Crystal; Case; Theory; Remark; Result
Zn-site-doped ZnO (P63mc, [Ge]/([Ge]+[Zn]) = 2.78%, N_Ge = 1.2×10²¹ cm⁻³); neutral dopants in a periodic supercell, lattice constants fixed at the undoped r2SCAN values, 3m site symmetry, without SOC; HSE06 on r2SCAN geometries; "not checked against measurements; another form is close in energy, and other methods may prefer it"; electron–dopant scattering potential (rms matrix element × cell volume) for states 0.60 Å⁻¹ apart and 1.05 eV from the band edge 150 eV Å³
GaN (P63mc) with Sb on 2.78% of the N sites (1.2×10²¹ cm⁻³); periodic array of neutral dopants, at the undoped r2SCAN lattice, no spin-orbit coupling; HSE06 on r2SCAN geometries; not checked against measurements; electron–dopant scattering potential (rms matrix element × cell volume) for states 0.61 Å⁻¹ apart and 1.21 eV from the band edge 70 eV Å³
P-4m2 Si3Ge containing P_Si substitutional defects at 3.8×10²⁰ cm⁻³ (1.04% of all Si sites); ordered alloy, periodic charge-neutral dopants, site bordering 4 Si, lattice of the undoped alloy from r2SCAN, site point group -42m, no spin-orbit coupling; r2SCAN meta-GGA; "not checked against measurements; another form is close in energy, and other methods may prefer it"; electron–dopant scattering potential (rms matrix element × cell volume) for states 0.57 Å⁻¹ apart and 0.21 eV from the band edge 22 eV Å³
Si_Ti-doped TiO2 anatase (I41/amd) at 3.12% Ti-site occupancy (9.1×10^20 cm^-3); neutral dopants arranged periodically, fixed undoped r2SCAN cell, without spin-orbit interaction; LAK on r2SCAN geometries; not checked against measurements; electron–dopant scattering potential (rms matrix element × cell volume) for states 0.66 Å⁻¹ apart and 0.12 eV from the band edge 37 eV Å³
lead-doped 4H-SiC (P6_3mc) containing 1.3×10²¹ cm⁻³ of substitutional Pb_Si (2.78% of that sublattice); periodically repeated neutral dopants, h site coordinated by 4 C, r2SCAN lattice constants of the pristine host, site symmetry 3m, no SOC; HSE06 on r2SCAN geometries; "not checked against measurements; another form is close in energy, and other methods may prefer it"; electron–dopant scattering potential (rms matrix element × cell volume) for states 0.79 Å⁻¹ apart and 0.40 eV from the band edge 17 eV Å³
R3m InGaZnO4 with Sc substituted for 6.25% of the Zn atoms (7.7×10²⁰ cm⁻³); layered Ga/Zn ordering, periodically repeated neutral impurities, r2SCAN lattice of the pure host crystal, spin-orbit coupling not included; TASK on r2SCAN geometries; not checked against measurements; electron–dopant scattering potential (rms matrix element × cell volume) for states 0.60 Å⁻¹ apart and 1.09 eV from the band edge 16 eV Å³
β-Ga2O3 (C2/m) with Se on 1.11% of the O sites (6.3×10²⁰ cm⁻³); periodic array of neutral dopants, site beside 3 Ga (1 of them tetrahedral), at the undoped r2SCAN lattice, no spin-orbit coupling; r2SCAN meta-GGA; not checked against measurements; electron–dopant scattering potential (rms matrix element × cell volume) for states 0.56 Å⁻¹ apart and 0.92 eV from the band edge 21 eV Å³